{"formula": "hexagonal Au2Ga2Sn", "sg": "P63/mmc", "xc": "OFR2", "volume [A^3/atom]": 20.0}